* orthorhombic UB2C [Pmma, orthorhombic]: DFT (r2SCAN) (remark: metallic, and in good metals electrons carry most of the heat) B/G ratio 1.19, speed of sound (longitudinal) 6.16 km s⁻¹, shear wave velocity 3.88 km s⁻¹, Debye velocity 4.27 km s⁻¹, Debye temperature 570 K, minimum lattice thermal conductivity 1.6 W/m-K
* monoclinic ZrScCa2As4 [P2/m, monoclinic]: DFT (r2SCAN) elastic modulus c46 20.5 GPa
* orthorhombic NiZrB4 [Cmmm, orthorhombic]: DFT (r2SCAN) theoretical Eg 0.00 eV
* tetragonal Ir2USi2 [I4/mmm, tetragonal]: DFT (r2SCAN) elastic modulus c11 324 GPa, elastic modulus c12 131 GPa, elastic modulus c13 106 GPa, elastic modulus c33 350 GPa, elastic modulus c44 114 GPa, elastic modulus c66 159 GPa
* monoclinic ZnPd2Ba2 [C2/c, monoclinic]: DFT (r2SCAN) modulus of the palladium nuclear quadrupole coupling e²Qq/h 183 MHz, highest nuclear quadrupole resonance frequency of palladium 49.5 MHz, Vzz(Zn) -5.27 ×10²¹ V/m², (Vxx − Vyy)/Vzz at the Zn site 0.15, modulus of the zinc nuclear quadrupole coupling e²Qq/h 15.5 MHz, highest nuclear quadrupole resonance frequency of zinc 4.64 MHz
* ScNiAs [F-43m]: hybrid DFT (HSE06) theoretical Eg 0.71 eV
* orthorhombic La3BaTe4 [Cmmm, orthorhombic]: r2SCAN+rVV10 NN La–Te separation 3.21 Å, NN Ba–Te separation 3.36 Å
* FeCoRuAl [F-43m]: DFT (r2SCAN) magnetic moment at the Fe site 3.05 μ_B, magnetic moment at the Co site 1.54 μ_B, magnetic moment at the Ru site 0.51 μ_B, magnetic moment at the Al site -0.06 μ_B